First-principles data

At the optB88-vdW//r2SCAN+rVV10 level, a full inhibitor layer of (dimethylamino)trimethylsilane (bound by SiMe3(NMe2) + H* → SiC3H9* + C2H7N) on monoclinic HfO$_{2}$(-111) hydroxylated to 2.3 OH/nm² at terminal sites and 2.3 OH/nm² at bridging sites (grafting density 3.1 molecules/nm², 1.31 nm² simulation cell) (remark: r2SCAN+rVV10 missed its lab check on layers' densities and losses) shows a mean ΔE$_{r}$ per molecule of -1.03 eV.

According to RPBE//r2SCAN+rVV10, a full inhibitor layer of butanethiol (bound by BuSH → C4H9S* + ½ H2) on 0.50 ML O/W(110) in the (2×1) phase (3-fold hollow sites) (grafting density 5.3 molecules/nm², 1.70 nm² simulation cell) (remark: r2SCAN+rVV10 missed its lab check on layers' densities and losses) has a mean ΔE$_{r}$ per molecule of -0.23 eV.

According to rev-vdW-DF2//r2SCAN+rVV10, a full inhibitor layer of trimethoxy(phenyl)silane (bound by SiPh(OMe)3 + H* → SiC8H11O2* + CH4O) on amorphous Al2O3 with 7.2 OH per nm² (1.11 nm² cell, 1.8 molecules per nm²) (remark: r2SCAN+rVV10 missed its lab check on layers' densities and losses; one patch of a glass that a learned potential made; sensitive to the site; the full layer is bonded otherwise than a lone molecule; the slab has a lower form) has a mean ΔE$_{r}$ per molecule of -0.97 eV.

According to optB88-vdW//r2SCAN+rVV10, a full inhibitor layer of acetone (bound by acetone → C3H5O* + ½ H2) on bare TiN(100) surface (grafting density 3.4 molecules/nm², 1.78 nm² simulation cell) (remark: r2SCAN+rVV10 missed its lab check on layers' densities and losses) has a mean ΔE$_{r}$ per molecule of -1.32 eV.

According to rev-vdW-DF2//r2SCAN+rVV10, a full inhibitor layer of (dimethylamino)trimethylsilane (bound by SiMe3(NMe2) → SiC5H14N* + ½ H2) on bare cubic TaN(100), distorted (1.54 nm² cell, 1.9 molecules per nm²) (remark: r2SCAN+rVV10 missed its lab check on layers' densities and losses; its electronic state is in doubt) has a mean ΔE$_{r}$ per molecule of -1.47 eV.

According to rev-vdW-DF2//r2SCAN+rVV10, a full inhibitor layer of aniline (bound by aniline → C6H6N* + H*) on unpassivated (111)-oriented CoSi$_{2}$ with a terminal Si-Co-Si trilayer (grafting density 3.6 molecules/nm², 1.10 nm² simulation cell) (remark: r2SCAN+rVV10 missed its lab check on layers' densities and losses) has a mean ΔE$_{r}$ per molecule of -1.32 eV.

According to r2SCAN+rVV10, a full inhibitor layer of bis(dimethylamino)dimethylsilane (bound by SiMe2(NMe2)2 + H* → SiC4H12N* + C2H7N) on model native oxide of Mo: a-MoO$_{3}$, 4.1 OH nm⁻² (grafting density 2.0 molecules/nm², 1.46 nm² simulation cell) (remark: this method missed its lab check on layers' densities and losses; one patch of a glass that a learned potential made; this layer may not form) has a mean ΔE$_{r}$ per molecule of -1.16 eV.

According to RPBE//r2SCAN+rVV10, a full inhibitor layer of isopropanol (bound by iPrOH → C3H7O* + ½ H2) on Cu(111) (clean surface) (grafting density 3.4 molecules/nm², 1.48 nm² simulation cell) (remark: r2SCAN+rVV10 missed its lab check on layers' densities and losses) has a mean ΔE$_{r}$ per molecule of 0.77 eV.

According to RPBE//r2SCAN+rVV10, a full inhibitor layer of butanethiol (bound by BuSH → C4H9S* + ½ H2) on Ru(10-10) (clean surface) (grafting density 6.5 molecules/nm², 0.92 nm² simulation cell) (remark: r2SCAN+rVV10 missed its lab check on layers' densities and losses; its electronic state is in doubt) has a mean ΔE$_{r}$ per molecule of -0.39 eV.

According to r2SCAN+rVV10, a full inhibitor layer of butanethiol (bound by BuSH → C4H9S* + ½ H2) on Ta(110) (clean surface) (grafting density 5.7 molecules/nm², 1.23 nm² simulation cell) (remark: this method missed its lab check on layers' densities and losses) has a mean ΔE$_{r}$ per molecule of -3.02 eV.

According to optB88-vdW//r2SCAN+rVV10, a full inhibitor layer of 1-hexene (bound by BuCHCH2 → BuCHCH2*) on Mo(110) (clean surface) (grafting density 3.3 molecules/nm², 1.54 nm² simulation cell) (remark: r2SCAN+rVV10 missed its lab check on layers' densities and losses; another form of the layer is likelier) has a mean ΔE$_{r}$ per molecule of -1.89 eV.

According to rev-vdW-DF2//r2SCAN+rVV10, a full inhibitor layer of butanethiol (bound by BuSH → C4H9S* + ½ H2) on bare NiAl(110) surface (grafting density 6.5 molecules/nm², 0.92 nm² simulation cell) (remark: r2SCAN+rVV10 missed its lab check on layers' densities and losses) has a mean ΔE$_{r}$ per molecule of -1.16 eV.

At the optB88-vdW//r2SCAN+rVV10 level, a full inhibitor layer of (dimethylamino)trimethylsilane (bound by SiMe3(NMe2) + H* → SiC3H9* + C2H7N) on Si$_{0.5}$Ge$_{0.5}$(100) terminated with OH on the Si atom and H on the Ge atom of every dimer, on alternate sides of the row (grafting density 3.3 molecules/nm², 1.22 nm² simulation cell) (remark: r2SCAN+rVV10 missed its lab check on layers' densities and losses) shows a mean ΔE$_{r}$ per molecule of -1.06 eV.

At the RPBE//r2SCAN+rVV10 level, a full inhibitor layer of butanethiol (bound by BuSH → C4H9S* + ½ H2) on Rh(111) (clean surface) (grafting density 7.0 molecules/nm², 0.99 nm² simulation cell) (remark: r2SCAN+rVV10 missed its lab check on layers' densities and losses; its electronic state is in doubt) shows a mean ΔE$_{r}$ per molecule of 0.06 eV.

According to optB88-vdW//r2SCAN+rVV10, a full inhibitor layer of (dimethylamino)trimethylsilane (bound by SiMe3(NMe2) → SiC5H14N* + ½ H2) on bare W$_{2}$N(001) with the tetragonal β-Mo$_{2}$N structure (grafting density 2.0 molecules/nm², 1.46 nm² simulation cell) (remark: r2SCAN+rVV10 missed its lab check on layers' densities and losses; its electronic state is in doubt; the slab has a lower form) has a mean ΔE$_{r}$ per molecule of -1.55 eV.